{"compound": "Ga2 In3 N5", "space_group": "No. 119", "method": "PBE0", "calculated max. energy gap near E_F [eV]": 1.794, "calculated energy gap between occupied and unoccupied states [eV]": 1.794}
{"compound": "Mg1 N2 Ti1", "space_group": "No. 166", "system": "(11-20) slab, 10.5 Å film", "method": "r²SCAN", "electron affinity χ [eV]": 3.33}
{"compound": "As1 Cr1 Te1", "space_group": "No. 29", "method": "PET-OMat-S (machine-learned potential)", "polycrystalline shear modulus in the Voigt-Reuss-Hill approximation [GPa]": 43.10, "Hill Young's modulus E_H [GPa]": 107.6, "Voigt-Reuss-Hill Poisson ratio ν_VRH": 0.248, "v_L (polycrystal) [km/s]": 4.472, "transverse wave speed c_T in a polycrystalline solid [km/s]": 2.590, "Θ_D (elastic) [K]": 305.8}
{"compound": "Ag12CuIn3", "space_group": "P4/mmm", "system": "neutral O interstitial, 32-atom cell, from the pure elements", "method": "SevenNet-0 (machine-learned potential)", "defect formation enthalpy ΔH_f [eV]": -0.52}